DFT results

Compound; Symmetry; System; Functional; Theoretical bandgap energy [eV]
BeFH; I2_12_12_1, orthorhombic; -3% biaxial strain in the (100) plane; HSE06; 8.15
HfPtRuSb2Ti; Cc, monoclinic; +0.8% uniaxial strain along [010]; rev-vdW-DF2; 0.92